harmonic transition-state theory on optB88-vdW//rev-vdW-DF2 gives the dissociation of adsorbed Ta(NH)F4 to adsorbed TaF4 and NH on N-terminated ε-TaN(10-11) (remark: the same calculation in rev-vdW-DF2 missed its lab check on barriers) a log10(kf/s⁻¹) at 200 °C of 8.3, a log10(kf/s⁻¹) at 300 °C of 9.1, a log10(kf/s⁻¹) at 400 °C of 9.8 and a lg(k_rev/s⁻¹) at 300 °C, site-normalised, unit coverages of 4.5.